1. Ga3P2As (Imm2): GFN1-xTB (tight binding) G_VRH 36.29 GPa, modulus of elasticity (Hill average) 91.74 GPa, Voigt-Reuss-Hill Poisson ratio ν_VRH 0.264, empirical Vickers hardness estimate 5.479 GPa, vL (polycrystal) 5.205 km/s, aggregate shear-wave velocity VS 2.947 km/s
2. trigonal Be2HgZn3S6 (P3m1, No. 156): MACE-MPA-0+D3(BJ) (machine-learned potential) elastic tensor component C44 21.55 GPa, Voigt-Reuss-Hill Poisson ratio ν_VRH 0.336, vL (polycrystal) 5.123 km/s, aggregate shear-wave velocity VS 2.549 km/s, θD from the mean sound velocity 321.5 K
3. SnZrS2Se2, sheet: DFT-r2SCAN theoretical energy gap 0.00 eV
4. tetragonal Mn6Ga2CN (P4/mmm, No. 123), under uniaxial strain of -1.5% in the [001] direction: DFT-PBE net spin moment 0.70 μB per atom
5. rhombohedral MgZn5O6 (R3, No. 146), +1.5% biaxial strain parallel to (10-10): rigid-ion Morse (force field) average volume per atom 11.8 Å³/atom
6. rhombohedral Rb3CuO2 (R-3c, No. 167): SevenNet-0 (machine-learned potential) bulk elastic modulus 23 GPa
7. cubic WSe3 (Pm-3m, No. 221): DFT-PBE (remark: doubtful) mean Fermi speed 5.330 10⁵ m/s
8. orthorhombic Ag3Cu3Sn2 (Pmm2, No. 25), -2% biaxial strain parallel to (001): DFT-PBE N(E) within ~0.2 eV of EF 0.270 states/eV per atom